PET-OMat-S (machine-learned potential) predicts that ordered P2Se0.5Te2.5 [C2/m] (remark: without LO-TO splitting) has a top zone-centre optical mode of 302 cm-1.
TASK predicts that Cu3Au-type Ir3Nb (+2.25% (001) biaxial strain) has a calculated energy band gap of 0.00 eV.
hybrid DFT (HSE06) gives WRuCoPt [Pmmm] (on the lattice of WRuCoNi) a net magnetization of 0.41 μB/atom.
PBE0 gives VTlBa2O6 [Fm-3m] an atomic volume of 13.8 Å^3/atom.
DFT (r2SCAN) gives ordered Sn0.25Ge0.125Si0.625 [P3m1] (+1.6% (0001) biaxial strain) a unit cell dimension a of 4.116 Å, a lattice constant c of 13.37 Å, a ρ of 3.812 g/cc, a mean NN distance of 2.469 Å, a smallest first-neighbour distance of germanium of 2.420 Å and a d_max from Ge to its first coordination shell of 2.496 Å.
DFT-PBEsol gives GaZnNiSr [R3m] an incompressibility of 60 GPa.
hybrid DFT (HSE06) gives InZn3 [R-3m] (remark: doubtful: it includes the strain energy of another functional's geometry) a formation energy of 0.11 eV per atom.
DFT (r2SCAN) gives Mg2Ag2Sr3P4 [P-3m1] a min. optical phonon freq. at Γ (imag. as negative) of 56.93 cm-1.
HSE06+D3(BJ) gives ordered ZrS1.5Se0.5 [C2/m] a calculated energy band gap of 1.08 eV.
DFT (r2SCAN) gives Ca2BaP2 [P-3m1] an incompressibility of 42 GPa.
LAK predicts that ordered Sn0.1Ge0.3Si0.6 [I-4m2] has a hole conductivity effective mass (directional harmonic mean) of 0.188 m_0.
PET-OMat-S (machine-learned potential) gives Be2Si2P3Sb [C2] a min. optical phonon freq. at Γ (imag. as negative) of 134.4 cm-1.
hybrid DFT (HSE06) predicts that LiNbO3-type TiZnO3 [R3c] (-1.6% uniaxial deformation along [1-100]) has a calculated lowest direct band-gap energy E_dir of 4.553 eV. Experimentally, unstrained TiZnO3 (R-3) has a band gap of 3.1 eV.
DFT-PBEsol gives Fe3GeAl2 [P4/mmm] an atomic volume of 11.4 Å^3/atom.
SevenNet-0+D3(BJ) (machine-learned potential) gives ordered WSe1.5Te0.5 [Cm] an atomic volume of 21.5 Å^3/atom.
DFT (LDA) predicts that Cu2Ag [Cmcm] (on the lattice of Cu2In) has a calculated energy band gap of 0.00 eV.
SCAN+rVV10 gives CdB2SiO6 [R-3] (lattice parameters set to CdB2GeO6 values) a calculated lowest direct band-gap energy E_dir of 4.551 eV.
DFT (r2SCAN) predicts that Sn2Ni [I4/mcm] has a near-Fermi-level density of states (DOS, window half-width ≈ 0.2 eV) of 0.436 states/eV per atom, an orientationally averaged unscreened plasma frequency of 5.509 eV, a free-carrier plasma energy in the ab plane of 5.583 eV, a bare c-axis plasma frequency ωp,c of 5.356 eV, an orientationally averaged ρλ figure of merit of 12.50 10⁻¹⁶ Ω m² and a resistivity–mean free path product in the basal plane of 12.52 10⁻¹⁶ Ω m².
PBEsol+DMFT predicts that MoSc2Si5 [I4mm] has a maximum PM-phase persistent d-shell moment of 0.162 Bohr magnetons, a maximum short-time (τ = 0) d-shell moment of 1.714 Bohr magnetons and a quasiparticle mass enhancement 1/Z of 1.060.
PET-OMAD-S (machine-learned potential) gives WMoGeSi3 [P4/mmm] a min. optical phonon freq. at Γ (imag. as negative) of 80.44 cm-1.
MS2 predicts that Rh2NiTi3 [P4/mmm] has a near-Fermi-level density of states (DOS, window half-width ≈ 0.2 eV) of 1.171 states/eV per atom.
PET-MAD-S 1.6 (machine-learned potential) predicts that Bi3Sn4Cs [P4/mmm] (remark: doubtful: it relaxed to a cell whose proportions differ from the given one's by over 8%) has a formation energy of -0.03 eV per atom.
WC gives L12 CuAu3 a Fermi velocity averaged over the Fermi surface of 8.270 10⁵ m/s.
DFT (r2SCAN) predicts that AlPO4 [P21] has a formation energy of -2.85 eV per atom. In experiments on AlPO4 (phase not stated), the formation enthalpy is -1733.8 kJ/mol (single crystal, 298 K).